crystal; functional; remark; activation energy for migration of the P interstitial or interstitialcy along [001] [eV]; activation energy for migration of the P interstitial or interstitialcy along [1-30] [eV]
in-plane P diffusion in the Σ5 (310)/[001] symmetric tilt GB of BCC Mo; RPBE; the same calculation in r2SCAN missed its lab check; 1.63; 1.63